Simulation summary

Task: estimate the r²SCAN+U result for monoclinic CrGaF₅ (C2/c, #15).
Answer: average spin moment per Cr atom including induced moments 4 μ_B

Task: estimate the r2SCAN result for ZrVSn (I4/mmm) (remark: With all its spins parallel, the crystal lies 192 meV per spin above this order in r2SCAN, which is far less than in the model. So its spins don't follow the model, and none of these values can be relied on).
Answer: average spin moment per V atom including induced moments 1.84 μ_B

Task: estimate the r²SCAN+U result for monoclinic CoAgF₃ (C2/m, #12).
Answer: average spin moment per Co atom including induced moments 3 μ_B

Task: estimate the r2SCAN result for trigonal ScNiIO₆ (P-31c, #163).
Answer: average spin moment per Ni atom including induced moments 2 μ_B

Q: What does r2SCAN give for monoclinic MnZn₄S₅ (Cm, #8)?
A: The average spin moment per Mn atom including induced moments is 4.92 μ_B.

Q: What does r2SCAN give for Zr2NbGa2 (P4/mbm) (remark: With all its spins parallel, the crystal lies 14 meV per spin above this order in r2SCAN, which is far less than in the model. So its spins don't follow the model, and none of these values can be relied on)?
A: The average spin moment per Nb atom including induced moments is 1.09 μ_B.

Task: estimate the r²SCAN+U result for tetragonal InGeWO₆ (P4₂nm, #102).
Answer: average spin moment per W atom including induced moments 1 μ_B

Task: estimate the r²SCAN+rVV10 result for triclinic MnC₁₀O₂N₈H₈ (P-1, #2).
Answer: average spin moment per Mn atom including induced moments 5 μ_B

Q: What does r²SCAN+U+rVV10 give for monoclinic CoCuKCl₅ (C2/c, #15)?
A: The average spin moment per Cu atom including induced moments is 1 μ_B and the average spin moment per Co atom including induced moments is 3 μ_B.

Task: estimate the r²SCAN+U result for Eu2MnSi2O7 (P-421m).
Answer: average spin moment per Eu atom including induced moments 6.99 μ_B and average spin moment per Mn atom including induced moments 4.98 μ_B

Task: estimate the r²SCAN+U result for Fr2FeF6 (I4/mmm).
Answer: average spin moment per Fe atom including induced moments 4 μ_B

Task: estimate the r²SCAN+U result for CuCo(SO4)2 (P21/c).
Answer: average spin moment per Cu atom including induced moments 1 μ_B and average spin moment per Co atom including induced moments 3 μ_B

Task: estimate the r2SCAN result for orthorhombic InScMnTe₃ (Pnma, #62).
Answer: average spin moment per Mn atom including induced moments 4.82 μ_B

Task: estimate the r²SCAN+U result for tetragonal NiBiSr₂O₆ (I4/m, #87).
Answer: average spin moment per Ni atom including induced moments 1 μ_B

Q: What does r2SCAN give for tetragonal Zn₃Sc₂La (P4/mmm, #123)?
A: The average spin moment per La atom including induced moments is 0.50 μ_B.

Q: What does r²SCAN+U+rVV10 give for tetragonal FeTl₃Cl₅ (I422, #97)?
A: The average spin moment per Fe atom including induced moments is 4 μ_B.

Task: estimate the r2SCAN result for Ruddlesden–Popper Ir₂Sr₃O₇ (I4/mmm, #139).
Answer: average spin moment per Ir atom including induced moments 0.89 μ_B

Task: estimate the r2SCAN result for rhombohedral HfPdF₆ (R-3, #148).
Answer: average spin moment per Pd atom including induced moments 2 μ_B

Q: What does r²SCAN+U give for monoclinic NiNaO₂?
A: The average spin moment per Ni atom including induced moments is 1 μ_B.

Task: estimate the r²SCAN+U result for orthorhombic ScNiCsF₆ (Imma, #74).
Answer: average spin moment per Ni atom including induced moments 2 μ_B

Q: What does r2SCAN give for monoclinic ReAg₃I₂Br₆ (C2/m, #12)?
A: The average spin moment per Re atom including induced moments is 2 μ_B.

Task: estimate the r²SCAN+rVV10 result for monoclinic MnK₄As₂S₈ (P2/c, #13).
Answer: average spin moment per Mn atom including induced moments 5 μ_B

Q: What does r2SCAN give for tetragonal IrFe₃Sr₄O₁₂ (P4/m, #83)?
A: The average spin moment per Ir atom including induced moments is 2.8 μ_B.

Task: estimate the r²SCAN+U result for rhombohedral NiSiF₆ (R-3, #148).
Answer: average spin moment per Ni atom including induced moments 2 μ_B

Task: estimate the r²SCAN+U result for cubic PdEuSi (P2₁3, #198).
Answer: average spin moment per Eu atom including induced moments 7.03 μ_B

Q: What does r2SCAN give for Cr7TiO12 (P1)?
A: The average spin moment per Ti atom including induced moments is 0.73 μ_B.

Q: What does r2SCAN give for orthorhombic Fe₂GeO₅ (Cmcm, #63)?
A: The average spin moment per Fe atom including induced moments is 4.79 μ_B.

Q: What does r²SCAN+U give for monoclinic WK₂F₆ (C2/m, #12)?
A: The average spin moment per W atom including induced moments is 2 μ_B.

Q: What does r2SCAN give for monoclinic VTiAc₂S₆ (P2₁/c, #14)?
A: The average spin moment per V atom including induced moments is 2.87 μ_B.

Task: estimate the r2SCAN result for cubic Cu₆CaO₈ (Fm-3m, #225).
Answer: average spin moment per Cu atom including induced moments 0.53 μ_B

Q: What does r2SCAN give for NbV2Rh3 (P4/mmm)?
A: The average spin moment per V atom including induced moments is 1.08 μ_B.

Task: estimate the r²SCAN+U result for monoclinic Ta₂FeMg₂O₈ (C2/c, #15).
Answer: average spin moment per Fe atom including induced moments 4 μ_B